HKO (No. 14) was studied in r2SCAN meta-GGA, where its elastic constant (C44) equals 24.1 GPa, its elastic constant (C55) equals 10.0 GPa, its elastic constant (C66) equals 20.5 GPa, its elastic constant (C15) equals 7.6 GPa, its elastic constant (C25) equals 0.3 GPa and its elastic constant (C35) equals -12.3 GPa.